Calculated properties

Task: estimate the B3LYP-D4/C-PCM result for the second intermediate in the aqueous cleavage of the B-N bond of B(OH)2-NHBH2 (a cluster model of boron nitride) by water (3 further explicit waters, in pure water, associative path; at this point: adduct).
Answer: r(B–N_leaving) 1.750 angstrom